According to optB86b-vdW, a bilayer of GaSe-type GaInSe2 (Se-Ga-In-Se from the bottom) on ZrSe2 in AbC BccB stacking (stacking sequence read from the bottom up, capital letters denote anions, lattice-matched by strain) (remark: not checked against measurements; sensitive to the choice of valence shells) has an energy relative to AbC AbbA stacking of 23.28 meV per unit cell and a distance from the top atomic plane of the lower layer to the bottom atomic plane of the upper layer of 3.175 angstrom.